According to DFT (r2SCAN), Bi$_{2}$In$_{9}$Mg (#123) has a density of 7.53 g/cm³.
At the DFT (r2SCAN) level, EuMg(CO3)2 (R-3) shows an electron effective mass of 1.10 m_e.
According to hybrid DFT (HSE06), EuGeRuO$_{6}$ (#149) has a calculated least direct gap of 2.54 eV.
At the DFT (r2SCAN) level, ZnCuZr (#189) shows a colour CIELAB (L*) of 82, a colour CIELAB (a*) of -1, a colour CIELAB (b*) of 5 and a colour CIELAB (C*) of 5.